DFT results

## tetragonal Ir2Ni4Sn2C in P4/mmm
MACE-MPA-0 (machine-learned potential) results
arithmetic mean of the Voigt and Reuss shear moduli: 53.92 GPa
E_VRH: 147.6 GPa
second-order elastic constant C11: 284.3 GPa
second-order elastic constant C12: 140.4 GPa
second-order elastic constant C13: 154.3 GPa
second-order elastic constant C33: 224.4 GPa

## monoclinic Fe2Pt5Ni3 in C2/m
EAM (force field) results
arithmetic mean of the Voigt and Reuss shear moduli: 49.34 GPa
E_VRH: 137.4 GPa
Poisson's ratio (Voigt–Reuss–Hill average): 0.392
polycrystalline P-wave velocity: 4.101 km s⁻¹
transverse wave speed c_T in a polycrystalline solid: 1.728 km s⁻¹
θ_D from elastic constants: 249.4 K

## Ag3TlTiS4 in P-43m
PET-OMAD-S (machine-learned potential) results
arithmetic mean of the Voigt and Reuss shear moduli: 3.75 GPa
E_VRH: 10.91 GPa
second-order elastic constant C11: 61.41 GPa
second-order elastic constant C12: 32.30 GPa
second-order elastic constant C44: 0.75 GPa
Poisson's ratio (Voigt–Reuss–Hill average): 0.457

## CdSbTe2Cl in C2/m
MACE-MPA-0 (machine-learned potential) results
arithmetic mean of the Voigt and Reuss shear moduli: 8.27 GPa
E_VRH: 20.93 GPa
Poisson's ratio (Voigt–Reuss–Hill average): 0.265
polycrystalline P-wave velocity: 2.252 km s⁻¹
transverse wave speed c_T in a polycrystalline solid: 1.273 km s⁻¹
θ_D from elastic constants: 129.9 K

## orthorhombic Ir3NiSi2 in Fmmm
MACE-MPA-0 (machine-learned potential) results
arithmetic mean of the Voigt and Reuss shear moduli: 80.82 GPa
E_VRH: 214.6 GPa
highest zone-center phonon frequency of the computed cell: 369.2 cm⁻¹
energy relative to the ordered P-4m2 structure: 15.47 meV/atom
Poisson's ratio (Voigt–Reuss–Hill average): 0.328
polycrystalline P-wave velocity: 4.883 km s⁻¹

## monoclinic Hf3Nb2N5 in C2/m
PET-OMAD-S (machine-learned potential) results
arithmetic mean of the Voigt and Reuss shear moduli: 138.4 GPa
E_VRH: 351.1 GPa
Poisson's ratio (Voigt–Reuss–Hill average): 0.269
polycrystalline P-wave velocity: 6.069 km s⁻¹
transverse wave speed c_T in a polycrystalline solid: 3.414 km s⁻¹
θ_D from elastic constants: 507.4 K

## tetragonal YLuZr6Cu4 in I4mm
MACE-MPA-0 (machine-learned potential) results
arithmetic mean of the Voigt and Reuss shear moduli: 41.09 GPa
E_VRH: 106.2 GPa
second-order elastic constant C11: 136.1 GPa
second-order elastic constant C12: 58.06 GPa
second-order elastic constant C13: 67.95 GPa
second-order elastic constant C33: 107.3 GPa

## Ba3P2O2S6 in P-3m1
MACE-MPA-0 (machine-learned potential) results
arithmetic mean of the Voigt and Reuss shear moduli: 10.58 GPa
E_VRH: 28.74 GPa
second-order elastic constant C11: 40.92 GPa
second-order elastic constant C12: 29.26 GPa
second-order elastic constant C13: 22.61 GPa
second-order elastic constant C33: 81.80 GPa